Simulation summary

| crystal | space group | system | method | remark | result |
|---|---|---|---|---|---|
| thermal ALD of ruthenium films on Ru(10-15) from [Ru(acac)3] with consecutive O3 and H2 exposures | - | doses: 10 Pa for 2 s then 100 Pa for 10 s then 100 Pa for 10 s, with 5 s purges, acac: acetylacetonate | a mean-field microkinetic model on optB88-vdW//rev-vdW-DF2 (worse than guessing on published processes) | this model missed its lab check; every site acts as a step edge in the model; the precursor already loosens a ligand as it lands; the model has no sink for the precursor's carbon, so any that stays limits growth; no growth of Ru; that may be false, as this functional puts deposition too far uphill | net Ru deposition per ALD cycle at 100 °C 0.00 atoms/nm² |
| α-cristobalite SiO2(101) with 4.9 single silanols per nm² | - | band of the O-H stretch of OH bonded to Si (the higher in wavenumber of 2 such; one mode per cell) at the reacting site after the step O-SiMe3* + Si2Cl6 → O-Si(SiCl3)Cl2* + SiMe3Cl (earlier: SiMe3(NMe2) binds at O-H and loses NMe2 as HNMe2; SiCl3 = trichlorosilyl), 1.6 nm² cell | PBEsol | not checked against measurements; the product may have lower forms; rough, from few k-points | in-plane IR intensity per cell (x + y) 110 km/mol |
| Ga-Zn-O in the amorphous phase (Ga:Zn at. ratio 2:1) | - | O atom (bonded to 2 Ga and 1 Zn; 3.05 Å from the defect) at interstitial H (charge -1; as H on metal; nearest metals Ga at 1.6 Å, Zn at 1.8 Å, Zn at 3.0 Å, Ga at 3.4 Å and Ga at 3.4 Å) | LAK on r2SCAN geometries | such values missed their lab check; a learned potential made the glass; usually not the lowest form at this charge | ¹⁷O QCC (C_Q) 4.73 MHz |
| an O vacancy near the interface of Al2O3 on In0.5Ga0.5As(110) | - | 0.3 Å into the amorphous Al2O3 from interface 1, the upper (110) face of In0.5Ga0.5As against Al2O3, at a site bonded to 2 Al + 1 Ga | HSE06 | one site in one model; shallow levels aren't counted; includes a wider rearrangement of the stack | equilibrium defect charge state across the full band gap of In0.5Ga0.5As 0.00 e |
| bare (101) surface of anatase TiO2 | - | reaction AlMe3 → AlMe2* + Me* (dissociative adsorption), simulation box cross-sectional area: 1.16 nm2 | transition-state theory on rev-vdW-DF2//r2SCAN+rVV10 | r2SCAN+rVV10 missed its lab check on barriers | log_10 k(100 °C) for barrier crossing by the adsorbed reactant (k in s⁻¹) 8.9; log_10 k(200 °C) for barrier crossing by the adsorbed reactant (k in s⁻¹) 9.9; log_10 k(300 °C) for barrier crossing by the adsorbed reactant (k in s⁻¹) 10.5; log_10 k(400 °C) for barrier crossing by the adsorbed reactant (k in s⁻¹) 10.9 |
| theta-Al2O3 | C2/m | F on O's site next to Hf on Al's site, in its lowest form at each charge | DD-r2SCAN | not checked against measurements | ΔV_rel (q = -2, EF = EV) 17.1 Å3; relaxation volume ΔV_rel of the -2 charge state, Fermi energy at the conduction band edge 2.6 Å3; change in formation energy per unit tensile biaxial strain in the (001) plane for charge state -2 with the Fermi level at the valence band maximum -314 meV/%; linear coefficient of E_f(ε) for uniaxial stress in the [100] direction, ε > 0 in tension, charge state -2, εF at the VBM -129 meV/% |
| reaction Si3H8* → SiH3SiH2SiH2* + H* on Si-terminated IrSi(011) (axes b < a < c) precovered with 4.4 PF3 per nm² | - | slab area 1.57 × 10⁻¹⁴ cm² per cell | RPBE//rev-vdW-DF2 | - | Ea,rev (from separately adsorbed products) 1.30 eV; ETS − E(gas-phase reactant) 2.17 eV |
| hydroxylated monoclinic HfO2(-111) slab carrying 2.3 bridging and 2.3 terminal OH groups per square nanometer | - | band of the antisymmetric Mo-F stretch of F bonded to Mo (mixed with the Mo-O stretch of OH bonded to Hf and Mo; one mode per cell) at the reacting site after the step O-MoF5* + H2O → O-MoF4(OH)* + HF (earlier: MoF6 binds at O-H and loses F as HF), computational cell 1.3 nm² in area | r2SCAN+rVV10 | not checked against measurements; other bonds also changed, which the equation doesn't show; the product may have lower forms | infrared intensity per cell for polarization perpendicular to the surface 1.3 km/mol |
| initially bare In0.5Ga0.5As(110), after adsorbing 4.1 Cl per nm² | - | 1.46 nm² cell | r2SCAN+rVV10 | a rebuilt layer, which a real surface needn't reach; the alloy is an ordered stand-in | mean Bader charge before the modification, lifted surface In bonded to 2 Cl of the added atoms 0.74 e; mean net Bader charge after modification, lifted surface In atoms bonded to 2 added Cl atoms 1.18 e; In–As bond length before modification, averaged over the intact back bonds of raised surface In bonded to 2 added Cl 2.603 angstrom; In–As bond length following modification, averaged over the intact back bonds of raised surface In bonded to 2 added Cl 2.693 angstrom |
| the reaction Zr(cyclo[CCHCHCHCH])(Cp)* → Zr(Cp)* + cyclo[CCHCHCHCH]* on Si-terminated ZrSi2(021) (axes c < a < b) | - | - | rev-vdW-DF2 | this method missed its lab check | barrier height from the adsorbed reactant to the transition state 1.82 eV |
| adsorbate-free Cu (111) facet | - | surface Cu atom (bonded to 9 Cu, and to Cl of the adsorbate; level with the adsorbate-free surface's top heavy atom; one of 8 alike) beside the adsorbed product of the step MoCl4* → MoCl3* + Cl* (earlier: MoCl5 dissociates at its bond to Cl), adsorbed at an areal density of 1.14/nm² | r2SCAN on r2SCAN+rVV10 geometries | the product may have lower forms | ground-state q_Bader(Cu) 0.15 e; Bader charge of Cu with the core hole (hole charge included) 0.65 e; peak-to-peak variation of the initial-state copper 2p3/2 shift among like atoms 0.14 eV |
| In-Ga-O in the amorphous phase (In:Ga at. ratio 1:1) | - | Ga atom (bonded to 5 O; to 4 O without the defect; 3.71 Å from the defect) at an O vacancy with one H 2.4 Å away (charge -1; as H on metal; the missing O was bonded to 1 In and 2 Ga; the metals nearest to the vacant site are Ga at 1.3 Å, In at 1.9 Å, Ga at 2.2 Å, Ga at 3.6 Å and In at 3.6 Å) | HSE06 on r2SCAN geometries | such values missed their lab check; a learned potential made the glass; metals trap two of the electrons, and in HSE06 such forms are almost never as stable as charge +1 | C_Q (e²qQ/h) of ⁷¹Ga -13.7 MHz |
| Ti2CN | I41/amd | Fe migration by the interstitial mechanism, an ordered alloy | optB86b-vdW on r2SCAN geometries | - | m_Fe, lowest-energy state 0 Bohr magnetons |
| sinoite (Si2N2O) | - | Mn_Si, charge 0, spin 3/2, about C1 symmetry, nucleus: Si with 1 O at 1.62 Å and 3 N at 1.72 to 1.73 Å, 3.13 Å from the atom with the most spin | PBEsol on HSE06 geometries | the isotropic part lacks core polarization | isotropic ²⁹Si hyperfine parameter A_iso -10.0 MHz; ²⁹Si anisotropic hyperfine parameter b (with A∥ = a + 2b) -0.91 MHz |
| Co | Fm-3m, #225 | copper as a solute on the (111) face, surface: vicinal (332) (unreconstructed), step: B (close-packed, triangular microfacet), terrace width: 11.3 Å, line density: 1 Cu/7.3 Å of step, site: substitutional Cu_Co in the step edge | PBEsol | - | local magnetic moment on Cu 0.1 Bohr magnetons |
| arsenic vacancy near the interface between Al2O3 and In-terminated InAs(001) | - | 2.0 Å into the InAs from interface 1, the upper cation-terminated (001) face of InAs against Al2O3, at a site bonded to 4 In, Fermi level at the VBM of InAs, against grey As | r2SCAN | one site in one model; includes a wider rearrangement of the stack; the defect moves or rebonds away from this site; a charge may be bound only by the small cell; not checked against measurements | defect formation energy in charge state 0 1.87 eV |
| β-Ga2O3 | C2/m | Mg on Ga's site next to N on O's site, charge +3, spin 1/2, on the O site with 3 Ga at a mean 1.91 Å and the Ga site with 6 O at a mean 2.00 Å, about C1 symmetry, nucleus: Ga with 4 O at 1.77 to 1.98 Å, 2.58 Å from the atom with the most spin | r2SCAN on HSE06 geometries | the isotropic part lacks core polarization; in a test radical the isotropic part was over 25% off the all-electron value | ⁶⁹Ga isotropic hyperfine coupling 91.7 MHz; axial hyperfine coupling constant b of ⁶⁹Ga (with A∥ = a + 2b) 7.59 MHz |
| N on O's site with added H near the interface of amorphous HfO2 on amorphous InGaZn4O7 | - | 0.5 Å into the amorphous InGaZn4O7 from interface 1 | HISS | one site in one model; the defect moves or rebonds away from this site; its depth differs with its charge; the passivant doesn't stay bonded at the defect; includes a wider rearrangement of the stack; not checked against measurements | energy gain on capture of a free H atom (positive if bound), Fermi level at the a-InGaZn4O7 valence band maximum 5.22 eV; E_bind of H (isolated-atom reference, positive = stable against loss of the atom), EF at mid-gap of amorphous InGaZn4O7 3.52 eV |
| bare WC(0001), ending in W | - | ordered monolayer of the thiol C18H38S (R-SH → RS* + ½ H2, R = octadecyl), 5.47 molecules per nm², 2 per cell | BEEF-vdW on rev-vdW-DF2 geometries | this kind of calculation missed its lab check; such changes were mostly too negative | Φ_coated − Φ_uncoated -2.38 eV |
| bare GaP(110) | - | etch step *GaF2 + F2(g) → *GaF2-F + F (on 1 P), where F is shared with Ga (F2 splitting its F-F bond; once the site has reacted with 2 F2), 1.25 nm² cell | r2SCAN+rVV10 | not checked against measurements; a barrierless path may exist; a higher saddle may lie on the way; a lower path may exist; a surface atom is also pulled from its site; the molecule first splits at other atoms; the saddle covers only a later part of the step; the saddle covers only part of the step | back-reaction barrier 0.09 eV |
| elementary step H2* → 2 H* on the Al/Ni-terminated (110) surface of NiAl bearing 7.5 preadsorbed I per nm² | - | slab area 0.94 × 10⁻¹⁴ cm² per cell | optB88-vdW//rev-vdW-DF2 | not checked against measurements | reaction energy with each species adsorbed separately 0.15 eV |
| amorphous In2O3 | - | O atom (bonded to 4 In; to 3 In without the defect; 2.87 Å from the defect) at an O vacancy holding one H (charge -1; as H on metal; the missing O was bonded to 4 In; nearest metals In at 1.9 Å, In at 2.2 Å, In at 2.4 Å, In at 2.4 Å and In at 3.4 Å) | r2SCAN | such values missed their lab check; a learned potential made the glass; it may ionize in a larger cell; metals trap two of the electrons, and in HSE06 such forms are almost never as stable as charge +1; includes a lasting rearrangement of the glass | ¹⁷O QCC (C_Q) 4.67 MHz; η (EFG) 0.50 |
| Nb | Im-3m, #229 | suspended 1.54 nm diameter [110]-oriented nanowire, 48 atoms per unit cell | PBEsol on rescaled r2SCAN geometries | functionals differ widely on its moments; its moments gain little, and may vanish with more k-points | max. site magnetic moment 0.00 Bohr magnetons |
| β-Si3N4(0001) covered with NH2 (6.0 nm⁻²) and NH (6.0 nm⁻²) | - | band of the rock of CH3 bonded to Si (the higher in wavenumber of 2 such; 2 modes per cell) at the reacting site after the step N-H* + SiMe3(NMe2) → N-SiMe2(NMe2)* + CH4, computational cell 1.5 nm² in area | rev-vdW-DF2 | such values missed their lab check in r2SCAN+rVV10; the product may have lower forms | intensity-weighted ⟨ν̃_harm⟩ 830 cm^-1 |